cubic perovskite SrSiO₃
functional: r2SCAN
enthalpy of formation: -3.02 eV atom⁻¹
measured: SrSiO3 (C2/c): formation enthalpy = -1633.9 kJ/mol (298 K)

TaCoMo (P-4m2), 2 + 2 superlattice
functional: LDA
remark: doubtful: it includes the strain energy of another functional's geometry
enthalpy of formation: -0.04 eV atom⁻¹

ZrTiSe₂H₂Br₂ (No. 160), 1 + 1 superlattice
functional: r²SCAN+D3(BJ)
enthalpy of formation: -1.24 eV atom⁻¹

CuIn2AsS2 (I-4m2)
functional: LDA
enthalpy of formation: -0.44 eV atom⁻¹

NaLiTa₂O₆ (No. 146), 2 + 2 superlattice
functional: r2SCAN
enthalpy of formation: -2.90 eV atom⁻¹

VFePt₂ (No. 123)
functional: LDA
remark: doubtful
enthalpy of formation: -0.41 eV atom⁻¹

Ta₂VRu (No. 123)
functional: RPA@PBEsol
remark: doubtful: it includes the strain energy of another functional's geometry
enthalpy of formation: -0.32 eV atom⁻¹

HfPdRuCu (No. 123), 1 + 1 superlattice
functional: RPA@r²SCAN
enthalpy of formation: -0.50 eV atom⁻¹

TiTcNiAl (No. 216)
functional: r2SCAN
enthalpy of formation: -0.60 eV atom⁻¹

YNi2Si2 (P4/nmm)
functional: LDA
remark: doubtful: it includes the strain energy of another functional's geometry
enthalpy of formation: -0.88 eV atom⁻¹

LaAuCuGaSn (P4/nmm), 1 + 1 superlattice
functional: PBEsol
enthalpy of formation: -0.59 eV atom⁻¹

rock-salt SnTe (No. 225)
functional: PBEsol
enthalpy of formation: -0.29 eV atom⁻¹
measured: formation enthalpy = -61 kJ/mol (cubic)

Ta₃Ag (No. 123)
functional: LDA
enthalpy of formation: 0.17 eV atom⁻¹

Al₂SeSBrCl (No. 6), 1 + 1 superlattice
functional: rev-vdW-DF2
enthalpy of formation: -1.26 eV atom⁻¹

Y₂Ir₂Zn (No. 71)
functional: PBEsol
enthalpy of formation: -0.74 eV atom⁻¹

TiCo₂AsP (No. 156), 3 + 3 superlattice
functional: SevenNet-l3i5 (machine-learned potential)
enthalpy of formation: -0.67 eV atom⁻¹